Computed values

- OsNiNa2O6 (P21/c): r2SCAN+U shifted to the HSE06 gap refractive index in the long-wavelength limit 2.81, electronic part of the relative permittivity (ε_el) 7.91, 589 nm refractive index 3.59, optical birefringence (λ → ∞) 0.029, refractive-index anisotropy at 589 nm 0.063, direct optical absorption onset E_onset at 1 μm⁻¹ 2.15 eV
- Ta3Pb2RbO10 (P4/mmm): r2SCAN shifted to the HSE06 gap refractive index in the long-wavelength limit 2.13, electronic part of the relative permittivity (ε_el) 4.55, 589 nm refractive index 2.19, optical birefringence (λ → ∞) 0.014, refractive-index anisotropy at 589 nm 0.007, Abbe number (ν_d) 28
- Cs(UO2)2(C2O4)2(OH)·H2O (P21/m): r2SCAN+U shifted to the HSE06 gap refractive index in the long-wavelength limit 1.66, electronic part of the relative permittivity (ε_el) 2.74, 589 nm refractive index 1.68, optical birefringence (λ → ∞) 0.111, refractive-index anisotropy at 589 nm 0.125, Abbe number (ν_d) 34
- FeAgKCl5 (C2/c): r2SCAN+U+rVV10 shifted to the HSE06 gap refractive index in the long-wavelength limit 1.90, electronic part of the relative permittivity (ε_el) 3.60, 589 nm refractive index 1.90, optical birefringence (λ → ∞) 0.065, refractive-index anisotropy at 589 nm 0.440, direct optical absorption onset E_onset at 1 μm⁻¹ 1.82 eV